Computed values

Crystal & System & Method & Closest Rh(ads)–Si(surf) contact [Å] & Shortest Rh(adsorbate)–Rh(surface) bond length [Å] & Closest O(ads)–Si(surf) contact [Å] & Length of the longest C-C bond within the adsorbed species [Å] & Maximum C-O bond length within the adsorbate [Å] & Maximum Rh-C bond length within the adsorbate [Å] \\
\hline
Rh(acac) adsorbed on Si-terminated MnP-type RhSi(011) (axes b < a < c) & acac: acetylacetonate & rev-vdW-DF2 & 2.37 & 2.71 & 1.70 & 1.50 & 1.40 & 2.23 \\